{"compound": "Zn2SbBr", "space_group": "R3m", "method": "PBE+D3(BJ)", "E_form [eV atom⁻¹]": -0.21}
{"compound": "Pt4Se4Te6Ti", "space_group": "P3m1", "method": "LDA", "remark": "doubtful: it includes the strain energy of another functional's geometry", "E_form [eV atom⁻¹]": -0.41}
{"compound": "ZnIn2S4", "space_group": "I-4", "method": "PET-OMAD-S (machine-learned potential)", "E_form [eV atom⁻¹]": -0.64}
{"compound": "Y2SrTiO6", "space_group": "R32", "method": "MACE-MPA-0+D3(BJ) (machine-learned potential)", "E_form [eV atom⁻¹]": -3.24}
{"compound": "Ta3Nb3Ga2", "space_group": "Pmm2", "method": "MACE-MPA-0 (machine-learned potential)", "E_form [eV atom⁻¹]": -0.17}
{"compound": "Pb6S5Se", "space_group": "P-6m2", "method": "PET-MAD-S 1.6 (machine-learned potential)", "E_form [eV atom⁻¹]": -0.57}
{"compound": "Bi3Ge", "space_group": "Cm", "method": "AM05", "E_form [eV atom⁻¹]": 0.11}
{"compound": "Ge6SSe2Te3", "space_group": "C2/m", "method": "LAK", "remark": "doubtful: it includes the strain energy of another functional's geometry", "E_form [eV atom⁻¹]": 0.08}
{"compound": "LaPb3", "space_group": "Pm-3m", "method": "PET-OMat-S (machine-learned potential)", "E_form [eV atom⁻¹]": -0.44, "experiment": "formation enthalpy -206 kJ/mol (AuCu3 type, 298 K, calorimetry)"}
{"compound": "NbSi8Ti2Zr", "space_group": "Amm2", "method": "MACE-MPA-0 (machine-learned potential)", "E_form [eV atom⁻¹]": -0.56}
{"compound": "ordered AlSe0.5S0.5", "system": "two-dimensional structure", "method": "WC", "E_form [eV atom⁻¹]": -0.78}
{"compound": "beta-Sn3N4", "space_group": "P63/m", "method": "PBEsol", "E_form [eV atom⁻¹]": 0.22}
{"compound": "O6PbSr2Ti", "space_group": "P4/mmm", "method": "MACE-MPA-0 (machine-learned potential)", "E_form [eV atom⁻¹]": -2.49}
{"compound": "HfZrTaN3", "space_group": "P3m1", "method": "SevenNet-l3i5 (machine-learned potential)", "E_form [eV atom⁻¹]": -1.48}
{"compound": "ordered ReS1.5Se0.5", "space_group": "Cm", "method": "rev-vdW-DF2", "remark": "doubtful: it includes the strain energy of another functional's geometry", "E_form [eV atom⁻¹]": -0.44}
{"compound": "Bi2Pt2SrZr", "space_group": "R3m", "method": "PBEsol", "E_form [eV atom⁻¹]": -0.76}